Computed values

SCAN gives BaMoSbO6 in P312 a density of states N(E) averaged over approximately EF ± 0.4 eV of 0.249 states/eV per atom.

DFT (PBEsol) predicts that Sc substituting for Hf in Hf2Ti2Al3 in Cmmm (1 in 8) has a density of states N(E) averaged over approximately EF ± 0.4 eV of 0.652 states/eV per atom.

rev-vdW-DF2 predicts that ordered NbSnTe0.5S2.5Se in Cm has a density of states N(E) averaged over approximately EF ± 0.4 eV of 0.364 states/eV per atom and an enthalpy of mixing ΔH_mix from the Pm end members NbSnS3Se and NbSnTe3Se of 9.311 meV per atom.

HSE12s predicts that Ag at the Zn position (Ag_Zn) in SrPtCuZn in R3m (substituted fraction x = 1/8) has a density of states N(E) averaged over approximately EF ± 0.4 eV of 0.323 states/eV per atom.

DFT (PBEsol) gives the neutral Pd vacancy (V_Pd) (next to 10 Co and 2 Pd) in Co5Pd3 in I4/mmm (simulation box of 32 atoms) a density of states N(E) averaged over approximately EF ± 0.4 eV of 1.165 states/eV per atom, a degree of spin polarisation around EF of -72.36 %, a net spin magnetisation per cell of 39.68 μ_B and a maximum local spin moment of 1.882 μ_B.

HSE06 hybrid DFT predicts that Pb substituting for Cu in T′-La2CuO4 in I4/mmm (1 in 5) has a density of states N(E) averaged over approximately EF ± 0.4 eV of 0.066 states/eV per atom.

DFT (PBEsol) predicts that Co at the Pt position (Co_Pt) (next to 4 Pt and 8 Ti) in Ti5Pt3 in Cmmm (substituted fraction x = 1/12) has a density of states N(E) averaged over approximately EF ± 0.4 eV of 1.265 states/eV per atom.

r2SCAN+SOC predicts that Zr at the Ti position (Zr_Ti) in TiW7 in Im-3m (substituted fraction x = 1/4) has a density of states N(E) averaged over approximately EF ± 0.4 eV of 0.413 states/eV per atom.

r2SCAN meta-GGA gives a neutral Ti vacancy (site 2 of 2) in Ti3VO8 in Immm (36-atom cell) a density of states N(E) averaged over approximately EF ± 0.4 eV of 0.265 states/eV per atom, a net spin magnetisation per cell of 0.001 μ_B and a maximum local spin moment of 0.000 μ_B.

HSEsol predicts that Pd substituting for Ta in θ-TaN in P-6m2 (25% Pd) has a density of states N(E) averaged over approximately EF ± 0.4 eV of 0.220 states/eV per atom.

r2SCAN meta-GGA gives Rh8Al7Sb in Fd-3m (distant pair) a density of states N(E) averaged over approximately EF ± 0.4 eV of 0.519 states/eV per atom and a pairwise interaction energy ΔE_int (positive = repulsive) of -0.136 eV.

DFT (PBEsol) predicts that Si at the C position (Si_C) (next to 4 Mo and 2 W) in ordered W0.5Mo0.5C in Imm2 (substituted fraction x = 1/16) has a density of states N(E) averaged over approximately EF ± 0.4 eV of 0.226 states/eV per atom.